Calculated properties

La3NbSb5 (P63/mcm)
functional: r²SCAN
density ρ: 7.35 g/cc
cohesive energy: 4.51 eV per atom
electronic DOS g(EF): 0.422 per eV per atom

Rb₂NiP₂ (Cmcm)
functional: r2SCAN+rVV10
density ρ: 3.62 g/cc
E_hull (compound itself excluded from the hull): 236 meV per atom
cohesive energy: 3.06 eV per atom
electronic DOS g(EF): 0.49 per eV per atom

K₂CaSc₂S₅ (Cm)
functional: r2SCAN+rVV10
density ρ: 2.73 g/cc
cohesive energy: 4.85 eV per atom

Ba₄Mn₂Nb₂O₁₁ (C2/m)
functional: r2SCAN+U
density ρ: 6.08 g/cc
E_hull (compound itself excluded from the hull): 13 meV per atom

Th3Co2Ge7 (Cmmm)
functional: r²SCAN
density ρ: 9.50 g/cc
E_hull (compound itself excluded from the hull): 1 meV per atom
cohesive energy: 5.13 eV per atom
electronic DOS g(EF): 0.30 per eV per atom

Cu₂HgSiS₄ (I-4)
functional: r2SCAN+rVV10
density ρ: 5.27 g/cc
E_hull (compound itself excluded from the hull): 23 meV per atom
cohesive energy: 3.74 eV per atom
experiment: Cu2HgSiS4 (wurtz-stannite, Pmn21): density = 5.218 g/cm³ (300 K, X-ray)

alpha-V2O5 (Pmmn)
functional: r2SCAN+U
density ρ: 3.38 g/cc
experiment: density = 3.357 g/cm³ (rhombic, 291 K)

BaAu₄Ga₄ (I4/m), spin polarization neglected
functional: r²SCAN
density ρ: 10.35 g/cc
cohesive energy: 3.48 eV per atom
electronic DOS g(EF): 0.184 per eV per atom

NaSbSe₂ (C2/c)
functional: r2SCAN+rVV10
density ρ: 4.76 g/cc
E_hull (compound itself excluded from the hull): -55 meV per atom
cohesive energy: 3.08 eV per atom
experiment: NaSbSe2 (β, NaCl type, high-temperature modification, Fm-3m): density = 4.73 g/cm³ (X-ray density)

ordered Rb₀.₅K₀.₅CuF₃ (I422)
functional: r²SCAN
density ρ: 4.42 g/cc
E_hull (compound itself excluded from the hull): 2 meV per atom
cohesive energy: 3.85 eV per atom

BaAu₂P₄ (Fddd)
functional: r²SCAN
density ρ: 6.67 g/cc
E_hull (compound itself excluded from the hull): -40 meV per atom
cohesive energy: 3.79 eV per atom

MgReH₉ (P-6)
functional: r²SCAN
density ρ: 3.01 g/cc
E_hull (compound itself excluded from the hull): -24 meV per atom
cohesive energy: 2.88 eV per atom